According to BLYP, trigonal Ca2Mg2CdCuS6 (P31m, #157) (remark: doubtful: the cell and its end members may not have kept one structure) has a mixing energy relative to CaMgCuS3 and CaMgCdS3 in the P-62m structure of -0.029 meV per atom.